We ran PBE+D3(BJ) on BaTl$_{2}$ [P6/mmm, No. 191] (remark: doubtful: it relaxed to a cell whose proportions differ from the given one's by over 8%) and found that its atomic volume is 34 A^3/atom.
We ran PBE on HfW3Mo2N6 [P-3m1] (at 8 GPa) and found that its calculated bandgap energy is 0.0 eV.